DFT results

When an O atom (bonded to 3 In and 1 Zn at 1.94 to 2.28 Å) in amorphous mixed oxide of indium, gallium and zinc in the atomic proportions 2:1:2 (defect-free, melt-quenched sample 6) is calculated with LAK on r²SCAN geometries (remark: such values missed their lab check; a learned potential made the glass), the C_Q(¹⁷O) is -2.17 MHz. We ran DFT (r2SCAN) on an O atom (bonded to 1 In, 1 Ga and 1 Zn; 2.76 Å from the defect) at an O vacancy holding one H (charge -1; as H on metal; the missing O was bonded to 1 In, 1 Ga and 1 Zn; nearest metals Zn at 1.5 Å, Ga at 1.8 Å, In at 2.0 Å, Ga at 2.7 Å and Zn at 3.5 Å) in amorphous mixed oxide of indium, gallium and zinc in the atomic proportions 2:1:1 (remark: not checked against measurements; a learned potential made the glass; the structure isn't a minimum in HSE06; it may ionize in a larger cell; metals trap two of the electrons, and in HSE06 such forms are almost never as stable as charge +1; without the cell's charged background, about 0.2 eV higher per unit of positive charge; with the core hole its sign may differ) and found that its initial-state O 1s core-level binding energy shift relative to the O average in the defect-free film is -0.25 eV and its initial-state O 1s core-level shift (CLS) from the same atom's binding energy in the pristine structure is 0.28 eV.